DFT results

Formula	Space group	Theory	Result
FeCoSn2	P2/m, No. 10	r2SCAN meta-GGA	mean Bader basin volume (Fe) 12.9 Å³; mean Bader basin volume (Co) 13.4 Å³; mean Bader basin volume (Sn) 22.2 Å³
Sr2MgPd4P3	P-4m2, No. 115	r2SCAN meta-GGA	mean Bader basin volume (Sr) 17.4 Å³; mean Bader basin volume (Mg) 6.3 Å³; mean Bader basin volume (Pd) 21.0 Å³; mean Bader basin volume (P) 20.1 Å³
SrCa2S3	P-3m1, No. 164	r2SCAN meta-GGA	mean Bader basin volume (Sr) 18.4 Å³; mean Bader basin volume (Ca) 13.5 Å³; mean Bader basin volume (S) 34.0 Å³
LiVMoO4Cl	P21/m, No. 11	r2SCAN+U	mean Bader basin volume (Li) 3.3 Å³; mean Bader basin volume (V) 10.0 Å³; mean Bader basin volume (Mo) 11.1 Å³; mean Bader basin volume (O) 16.6 Å³; mean Bader basin volume (Cl) 29.4 Å³
Ba2AsF7	C2/c, No. 15	r2SCAN meta-GGA	mean Bader basin volume (Ba) 24.2 Å³; mean Bader basin volume (As) 14.8 Å³; mean Bader basin volume (F) 15.0 Å³
LaPdCuAu	R3m, No. 160	r2SCAN meta-GGA	mean Bader basin volume (La) 21.8 Å³; mean Bader basin volume (Pd) 21.6 Å³; mean Bader basin volume (Cu) 15.0 Å³; mean Bader basin volume (Au) 24.9 Å³
Ba2Ac2S5	Cmce, No. 64	r2SCAN+rVV10	mean Bader basin volume (Ba) 27.3 Å³; mean Bader basin volume (Ac) 23.5 Å³; mean Bader basin volume (S) 31.1 Å³
CuAu2ZnAl	P21/m, No. 11	r2SCAN meta-GGA	mean Bader basin volume (Cu) 12.1 Å³; mean Bader basin volume (Au) 22.4 Å³; mean Bader basin volume (Zn) 11.9 Å³; mean Bader basin volume (Al) 7.0 Å³